First-principles data

- amorphous HfO2 with 6.7 OH per nm², carrying the product of O-H* + MoCp2H2 → O-MoH(C5H5)2* + H2, H2 adsorbed, 1.19 nm² cell: HSE06-D3(BJ)//r²SCAN+rVV10 (remark: not checked against measurements; one patch of a glass that a learned potential made; the reference surface relaxed to a lower form) adsorption energy for molecular (undissociated) adsorption, negative if favorable -0.15 eV
- amorphous SiO2 with 4.1 OH per nm², GaCl3 adsorbed on a full inhibitor layer of (dimethylamino)trimethylsilane (bound by SiMe3(NMe2) + H* → SiC3H9* + C2H7N; 2.8 per nm²), 1.45 nm² cell: rev-vdW-DF2//r²SCAN+rVV10 (remark: not checked against measurements; one patch of a glass that a learned potential made; the slab has a lower form) adsorption energy for molecular (undissociated) adsorption, negative if favorable -0.54 eV
- bare Cu(111), tricarbonyl(trimethylenemethane)ruthenium adsorbed on a full inhibitor layer of octylphosphonic acid (bound by OctPO3H2 → PC8H18O3* + ½ H2; 5.4 per nm²), 1.48 nm² cell: r²SCAN+rVV10 (remark: not checked against measurements) adsorption energy for molecular (undissociated) adsorption, negative if favorable -0.34 eV
- pristine (100) surface of TiN, MoCl5 adsorbed on a full inhibitor layer of octylphosphonic acid (bound by OctPO3H2 → PC8H18O3* + ½ H2; 5.0 per nm²), less one molecule per cell,, 1.78 nm² cell: r²SCAN+rVV10 (remark: not checked against measurements; the adsorbed precursor is ionized, so this holds only at about one per cell) adsorption energy for molecular (undissociated) adsorption, negative if favorable -1.58 eV
- OH-terminated 4H-SiC(0001) (one OH per surface Si atom), methoxo(methyl)bis(methylcyclopentadienyl)hafnium adsorbed, 0.98 nm² cell: r²SCAN+rVV10 (remark: not checked against measurements; on the hexagonally stacked one of this polytype's two terraces) adsorption energy for molecular (undissociated) adsorption, negative if favorable -0.82 eV
- amorphous TiO2 with 4.1 OH per nm², carrying the product of Ru(acac)2(CO)2 → Ru(acac)2(CO)* + CO, H2 adsorbed, 1.46 nm² cell: r²SCAN+rVV10 (remark: not checked against measurements; one patch of a glass that a learned potential made) adsorption energy for molecular (undissociated) adsorption, negative if favorable -0.09 eV
- bare tetragonal W2N(001) (β-Mo2N structure type), Mo(CO)6 adsorbed, 1.46 nm² cell: optB88-vdW//r²SCAN+rVV10 (remark: not checked against measurements; a lower, reacted state exists; its electronic state is in doubt; the slab has a lower form) adsorption energy for molecular (undissociated) adsorption, negative if favorable -3.60 eV
- wurtzite CoO(0001) with 5.7 bridging OH per nm² (a model of cobalt's native oxide), tetrakis(dimethylamido)hafnium adsorbed on a full inhibitor layer of acetylacetone (enol) (bound by Hacac + OH* → C5H7O2* + H2O; 2.8 per nm²), less one molecule per cell,, 1.40 nm² cell: optB88-vdW//r²SCAN+rVV10 (remark: not checked against measurements; it binds more strongly between the inhibitors; this method nearly closes the oxide's gap) adsorption energy for molecular (undissociated) adsorption, negative if favorable -1.05 eV